{"compound": "WReS2Se2", "space_group": "P3m1", "method": "rev-vdW-DF2", "formation energy per atom [eV per atom]": -0.49}
{"compound": "rhombohedral Al2MnGeO6", "space_group": "R3", "method": "GGA-PBEsol", "softest optical mode frequency at q = 0 (negative if unstable) [cm⁻¹]": 158.4}
{"compound": "BaPtSi", "space_group": "P213", "method": "r²SCAN", "formation energy per atom [eV per atom]": -1.08}
{"compound": "tetragonal Al3AgPr", "space_group": "I4mm", "method": "PBEsol+U", "remark": "doubtful: the cell isn't fully relaxed", "volume per atom [Å^3/atom]": 20.0}
{"compound": "rhombohedral Cu2Ni3", "space_group": "R-3m", "method": "r²SCAN", "volume per atom [Å^3/atom]": 10.9}
{"compound": "Ru3Al2Co7", "space_group": "P3m1", "method": "BEEF-vdW", "DOS within ~0.4 eV of EF [states/eV per atom]": 1.115, "spin polarisation of the electronic states near the Fermi level [%]": -22.10, "maximum atom-resolved spin moment [Bohr magnetons]": 1.694}
{"compound": "tetragonal CuMgBa", "space_group": "P4/nmm", "system": "at the lattice parameters of BaMgAu", "method": "sX-LDA", "theoretical band-gap energy [eV]": 0.00}
{"compound": "tetragonal AgTi2", "space_group": "I4/mmm", "system": "uniaxially strained by +1.5% along [100], zero transverse strain", "method": "WC", "theoretical band-gap energy [eV]": 0.00}
{"compound": "trigonal ZnSnMgSe3", "space_group": "P3m1", "method": "PET-OMat-S (machine-learned potential)", "volume per atom [Å^3/atom]": 22.7}
{"compound": "cubic Ta3Hf", "space_group": "Fm-3m", "method": "HSE06", "bulk elastic modulus [GPa]": 171}
{"compound": "trigonal Pd3Pt2Si4", "space_group": "P3m1", "system": "at p = 10 GPa", "method": "PET-OMat-S (machine-learned potential)", "volume per atom [Å^3/atom]": 15.3}
{"compound": "monoclinic Al2Te2S3", "space_group": "C2/m", "method": "PBEsol+D3", "remark": "doubtful: it relaxed to a cell whose proportions differ from the given one's by over 8%", "hole eff. mass (directional harmonic avg.) [m_e]": 0.206}
{"compound": "ZnSc2SnO6", "space_group": "R3", "method": "GGA-PBEsol", "bulk elastic modulus [GPa]": 169}
{"compound": "monoclinic Pt7Mn3", "space_group": "C2/m", "system": "non-spin-polarized", "method": "GGA-PBEsol", "theoretical band-gap energy [eV]": 0.00}
{"compound": "Kr", "space_group": "P63/mmc", "system": "-1% uniaxial strain along [1-100]", "method": "TASK", "electron effective mass [m_e]": 0.53, "lab value": "unstrained Kr (solid, Fm-3m): electron mass = 0.5 m_e (from Wannier series of methyl iodide impurity, impurity absorption spectra)"}
{"compound": "CaPdInGe", "space_group": "R3m", "method": "r²SCAN", "DOS within ~0.2 eV of EF [states/eV per atom]": 0.408, "⟨vF⟩ [10⁵ m/s]": 6.729}